Simulation summary

With r²SCAN, we obtain for a Zn atom (bonded to 5 O; 2.75 Å from the defect) at interstitial H (charge +1; as a hydroxyl; nearest metals In at 2.6 Å, In at 2.6 Å, Zn at 2.8 Å, In at 2.8 Å and Zn at 3.0 Å) in amorphous InGaZnO4 of low density (4.75 g/cm³) (remark: such values missed their lab check; a learned potential made the glass) a ⁶⁷Zn quadrupole coupling constant (C_Q) of -14.7 MHz and an electric field gradient asymmetry parameter of 0.79.
With r²SCAN with semicore states, we obtain for a Zn atom (bonded to 5 O at 1.96 to 2.32 Å) in amorphous indium gallium zinc oxide with an atomic ratio of In:Ga:Zn = 1:1:2 (defect-free quenched configuration #4) (remark: such values missed their lab check; a learned potential made the glass) a ⁶⁷Zn quadrupole coupling constant (C_Q) of -9.0 MHz.
With LAK on r²SCAN geometries, we obtain for a Zn atom (bonded to 4 O; 2.59 Å from the defect) at interstitial H (charge -1; as H on metal; nearest metals Zn at 1.7 Å, In at 1.9 Å, Zn at 2.6 Å, Zn at 2.8 Å and Zn at 3.2 Å) in amorphous oxide of In and Zn in the atomic ratio 1:3 (remark: such values missed their lab check; a learned potential made the glass; usually not the lowest form at this charge) a ⁶⁷Zn quadrupole coupling constant (C_Q) of 18.9 MHz.
Calculations on a Zn atom (bonded to 4 O; 2.40 Å from the defect) at an O vacancy (charge 0; the missing O was bonded to 2 In and 2 Zn; nearest metals Zn at 1.7 Å, In at 1.8 Å, In at 2.0 Å, Zn at 2.4 Å and Zn at 3.1 Å) in amorphous indium gallium zinc oxide with an atomic ratio of In:Ga:Zn = 5:1:6 with HSE06 on r²SCAN geometries (remark: such values missed their lab check; a learned potential made the glass) yield a ⁶⁷Zn quadrupole coupling constant (C_Q) of 44.5 MHz.
Calculations on a Zn atom (bonded to 4 O; 2.41 Å from the defect) at an O vacancy (charge +2; the missing O was bonded to 1 In and 3 Zn; nearest metals In at 2.3 Å, Zn at 2.4 Å, Zn at 2.5 Å, Zn at 2.7 Å and Zn at 3.3 Å) in amorphous oxide of In and Zn in the atomic ratio 1:2 with HSE06 on r²SCAN geometries (remark: such values missed their lab check; a learned potential made the glass) yield a ⁶⁷Zn quadrupole coupling constant (C_Q) of 16.4 MHz.
With LAK on r²SCAN geometries, we obtain for a Zn atom (bonded to 4 O and 1 H; to 5 O without the defect; 1.92 Å from the defect) at an O vacancy holding two H (charge +2; as one H on metal and a hydroxyl; the missing O was bonded to 2 In and 1 Zn; nearest metals In at 1.9 Å, Zn at 2.3 Å, In at 2.6 Å, Ga at 2.9 Å and Ga at 3.3 Å) in amorphous indium gallium zinc oxide with an atomic ratio of In:Ga:Zn = 3:2:1 (remark: such values missed their lab check; a learned potential made the glass) a ⁶⁷Zn quadrupole coupling constant (C_Q) of 23.3 MHz.
Calculations on a Zn atom (bonded to 5 O; 3.66 Å from the defect) at an O vacancy holding one H (charge -1; as H on metal; the missing O was bonded to 2 In and 2 Zn; nearest metals Zn at 1.9 Å, In at 1.9 Å, Zn at 2.3 Å, In at 2.6 Å and Zn at 3.7 Å) in amorphous indium gallium zinc oxide with an atomic ratio of In:Ga:Zn = 2:1:3 with r²SCAN (remark: such values missed their lab check; a learned potential made the glass; it may ionize in a larger cell; metals trap two of the electrons, and in HSE06 such forms are almost never as stable as charge +1) yield a ⁶⁷Zn quadrupole coupling constant (C_Q) of 14.9 MHz and an electric field gradient asymmetry parameter of 0.56.
Calculations on a Zn atom (bonded to 5 O; 3.66 Å from the defect) at interstitial H (charge -1; as H on metal; nearest metals Zn at 1.6 Å, Zn at 1.7 Å, Zn at 2.2 Å, Zn at 2.8 Å and Zn at 3.2 Å) in amorphous Ga-Zn oxide (Ga:Zn = 1:5) with LAK on r²SCAN geometries (remark: such values missed their lab check; a learned potential made the glass; usually not the lowest form at this charge; includes a lasting rearrangement of the glass) yield a ⁶⁷Zn quadrupole coupling constant (C_Q) of -18.9 MHz.
Calculations on a Zn atom (bonded to 4 O; 3.74 Å from the defect) at an O vacancy holding one H (charge +1; as H on metal; the missing O was bonded to 1 Ga and 2 Zn; nearest metals Ga at 1.8 Å, Zn at 1.9 Å, Zn at 2.3 Å, Zn at 2.6 Å and Ga at 3.3 Å) in amorphous indium gallium zinc oxide with an atomic ratio of In:Ga:Zn = 1:3:6 with HSE06 on r²SCAN geometries (remark: such values missed their lab check; a learned potential made the glass) yield a ⁶⁷Zn quadrupole coupling constant (C_Q) of 38.0 MHz.
Calculations on a Zn atom (neighbours O at 1.91, 1.99, 1.99 and 2.03 Å; nearest metal Zn at 2.78 Å; 2.46 Å from the defect) at interstitial H (charge +1; as a hydroxyl; nearest metals Zn at 2.5 Å, Zn at 2.5 Å, Zn at 2.5 Å, Zn at 2.9 Å and Ga at 2.9 Å) in amorphous oxide of Ga and Zn in the atomic ratio 1:2 with LAK on r²SCAN geometries (remark: such values missed their lab check; a learned potential made the glass) yield a ⁶⁷Zn quadrupole coupling constant (C_Q) of -20.0 MHz and an electric field gradient asymmetry parameter of 0.49.
Calculations on a Zn atom (bonded to 4 O; 3.69 Å from the defect) at an O vacancy holding two H (charge +2; as one H on metal and a hydroxyl; the missing O was bonded to 3 In; nearest metals In at 2.1 Å, In at 2.2 Å, In at 2.9 Å, Zn at 3.5 Å and In at 3.6 Å) in amorphous oxide of In and Zn in the atomic ratio 1:5 with HSE06 on r²SCAN geometries (remark: such values missed their lab check; a learned potential made the glass) yield a ⁶⁷Zn quadrupole coupling constant (C_Q) of -18.8 MHz.
With r²SCAN, we obtain for a Zn atom (bonded to 4 O; 3.62 Å from the defect) at an O vacancy (charge +2; the missing O was bonded to 3 Ga; nearest metals Ga at 2.5 Å, Ga at 2.6 Å, Ga at 2.8 Å, Zn at 3.5 Å and Ga at 3.6 Å) in amorphous indium gallium zinc oxide with an atomic ratio of In:Ga:Zn = 1:2:1 (remark: such values missed their lab check; a learned potential made the glass; includes a lasting rearrangement of the glass) a ⁶⁷Zn quadrupole coupling constant (C_Q) of 10.7 MHz and an electric field gradient asymmetry parameter of 0.77.
With LAK on r²SCAN geometries, we obtain for a Zn atom (bonded to 5 O; 3.15 Å from the defect) at interstitial H (charge -1; as a hydroxyl; nearest metals Ga at 2.5 Å, Zn at 2.7 Å, In at 2.7 Å, Zn at 3.1 Å and In at 3.2 Å) in amorphous indium gallium zinc oxide with an atomic ratio of In:Ga:Zn = 4:1:1 (remark: such values missed their lab check; a learned potential made the glass; it may ionize in a larger cell; metals trap two of the electrons, and in HSE06 such forms are almost never as stable as charge +1) a ⁶⁷Zn quadrupole coupling constant (C_Q) of -24.4 MHz.
With HSE06 on r²SCAN geometries, we obtain for a Zn atom (bonded to 4 O at 1.90 to 2.09 Å) in amorphous indium gallium zinc oxide with an atomic ratio of In:Ga:Zn = 1:1:4 (defect-free quenched configuration #1) (remark: such values missed their lab check; a learned potential made the glass; the sign means little, as η is near 1) a ⁶⁷Zn quadrupole coupling constant (C_Q) of -22.9 MHz.
With r²SCAN, we obtain for a Zn atom (bonded to 3 O; to 4 O without the defect; 2.53 Å from the defect) at interstitial H (charge -1; as a hydroxyl; nearest metals Zn at 2.5 Å, Zn at 2.6 Å, In at 2.6 Å, In at 2.8 Å and Ga at 2.8 Å) in amorphous indium gallium zinc oxide with an atomic ratio of In:Ga:Zn = 2:1:1 (remark: such values missed their lab check; a learned potential made the glass; metals trap two of the electrons, and in HSE06 such forms are almost never as stable as charge +1; includes a lasting rearrangement of the glass) a ⁶⁷Zn quadrupole coupling constant (C_Q) of -19.2 MHz and an electric field gradient asymmetry parameter of 0.30.
Calculations on a Zn atom (bonded to 5 O; 3.56 Å from the defect) at an O vacancy (charge 0; the missing O was bonded to 2 Ga and 2 Zn; nearest metals Ga at 1.5 Å, Ga at 1.7 Å, Zn at 2.5 Å, Zn at 2.6 Å and Ga at 3.3 Å) in amorphous oxide of Ga and Zn in the atomic ratio 5:1 with HSE06 on r²SCAN geometries (remark: such values missed their lab check; a learned potential made the glass) yield a ⁶⁷Zn quadrupole coupling constant (C_Q) of 23.7 MHz.